First-principles data

Within scalar-relativistic ωB97M-V, an isolated system of one neutral neon atom and one neutral chlorine atom (lowest electronic state found, relative to the separated-atom limit) (remark: not checked against measurements) is found to have an interaction energy (0.9 Å apart) of 57.05 eV, an interaction energy (1 Å apart) of 36.93 eV, an interaction energy (1.1 Å apart) of 24.99 eV, an interaction energy (1.2 Å apart) of 17.54 eV, an interaction energy (1.3 Å apart) of 12.53 eV and an interaction energy (1.4 Å apart) of 8.922 eV.
Within scalar-relativistic CCSD(T), an isolated system of one neutral mercury atom and one neutral lead atom (lowest electronic state found, relative to the separated-atom limit) (remark: not checked against measurements; lacks spin-orbit coupling, which matters here) is found to have an interaction energy (2 Å apart) of 5.475 eV, an interaction energy (2.2 Å apart) of 1.924 eV, an interaction energy (2.4 Å apart) of 0.435 eV, an interaction energy (2.6 Å apart) of -0.145 eV and an interaction energy (2.8 Å apart) of -0.330 eV.
an isolated system of one neutral iron atom and one neutral gold atom (lowest electronic state found, relative to the separated-atom limit) was studied in scalar-relativistic MP2 (remark: not checked against measurements), where its interaction energy (1.4 Å apart) equals 26.02 eV, its interaction energy (1.5 Å apart) equals 16.61 eV, its interaction energy (1.6 Å apart) equals 9.851 eV, its interaction energy (1.8 Å apart) equals 2.461 eV, its interaction energy (2 Å apart) equals -0.696 eV and its interaction energy (2.2 Å apart) equals -1.888 eV.
Within scalar-relativistic LDA, an isolated system of one neutral fluorine atom and one neutral strontium atom (lowest electronic state found, relative to the separated-atom limit) (remark: not checked against measurements) is found to have an interaction energy (1 Å apart) of 47.68 eV, an interaction energy (1.1 Å apart) of 28.16 eV, an interaction energy (1.2 Å apart) of 16.04 eV, an interaction energy (1.3 Å apart) of 8.052 eV, an interaction energy (1.4 Å apart) of 2.624 eV and an interaction energy (1.5 Å apart) of -1.052 eV.
an isolated system of one neutral barium atom and one neutral tantalum atom (lowest electronic state found, relative to the separated-atom limit) was studied in scalar-relativistic Hartree-Fock (remark: not checked against measurements), where its interaction energy (0.9 Å apart) equals 504.6 eV, its interaction energy (1 Å apart) equals 325.7 eV and its interaction energy (1.1 Å apart) equals 213.9 eV.
Within scalar-relativistic LDA, an isolated system of one neutral manganese atom and one neutral iron atom (lowest electronic state found, relative to the separated-atom limit) (remark: not checked against measurements) is found to have an interaction energy (1.8 Å apart) of -1.930 eV, an interaction energy (2 Å apart) of -1.792 eV and an interaction energy (2.2 Å apart) of -2.008 eV.
Within scalar-relativistic PBE0, an isolated pair of neutral Si and Cu atoms (lowest electronic state found, relative to the separate atoms) (remark: not checked against measurements) is found to have an interaction energy (1.1 Å apart) of 33.47 eV, an interaction energy (1.2 Å apart) of 20.91 eV, an interaction energy (1.3 Å apart) of 12.93 eV, an interaction energy (1.4 Å apart) of 7.690 eV, an interaction energy (1.5 Å apart) of 4.205 eV and an interaction energy (1.6 Å apart) of 1.722 eV.
Within scalar-relativistic r2SCAN, an isolated system of one neutral copper atom and one neutral krypton atom (lowest electronic state found, relative to the separated-atom limit) (remark: not checked against measurements) is found to have an interaction energy (1.2 Å apart) of 43.93 eV, an interaction energy (1.3 Å apart) of 28.18 eV, an interaction energy (1.4 Å apart) of 18.01 eV, an interaction energy (1.5 Å apart) of 11.42 eV, an interaction energy (1.6 Å apart) of 7.175 eV and an interaction energy (1.8 Å apart) of 2.745 eV.
an isolated system of one neutral neon atom and one neutral silicon atom (lowest electronic state found, relative to the separated-atom limit) was studied in scalar-relativistic ωB97M-V (remark: not checked against measurements), where its interaction energy (0.1 Å apart) equals 10477.0 eV, its interaction energy (0.125 Å apart) equals 7359.8 eV, its interaction energy (0.15 Å apart) equals 5443.1 eV, its interaction energy (0.2 Å apart) equals 3255.7 eV, its interaction energy (0.25 Å apart) equals 2068.1 eV and its interaction energy (0.3 Å apart) equals 1368.8 eV.
an isolated system of one neutral cobalt atom and one neutral niobium atom (lowest electronic state found, relative to the separated-atom limit) was studied in scalar-relativistic r2SCAN (remark: not checked against measurements; r2SCAN's free Co atom has a configuration that isn't the lowest in CCSD(T)), where its interaction energy (0.9 Å apart) equals 167.3 eV, its interaction energy (1 Å apart) equals 97.85 eV, its interaction energy (1.1 Å apart) equals 57.03 eV, its interaction energy (1.2 Å apart) equals 32.36 eV, its interaction energy (1.3 Å apart) equals 17.39 eV and its interaction energy (1.4 Å apart) equals 8.438 eV.
an isolated system of one neutral hydrogen atom and one neutral krypton atom (lowest electronic state found, relative to the separated-atom limit) was studied in scalar-relativistic MP2 (remark: not checked against measurements), where its interaction energy (2 Å apart) equals 0.552 eV, its interaction energy (2.2 Å apart) equals 0.310 eV, its interaction energy (2.4 Å apart) equals 0.167 eV and its interaction energy (2.6 Å apart) equals 0.085 eV.
Within scalar-relativistic r2SCAN, an isolated pair of neutral Sc and Rh atoms (lowest electronic state found, relative to the separate atoms) (remark: not checked against measurements) is found to have an interaction energy (0.25 Å apart) of 9780.9 eV, an interaction energy (0.3 Å apart) of 6519.5 eV, an interaction energy (0.35 Å apart) of 4377.0 eV, an interaction energy (0.4 Å apart) of 3050.7 eV, an interaction energy (0.45 Å apart) of 2196.2 eV and an interaction energy (0.5 Å apart) of 1619.2 eV.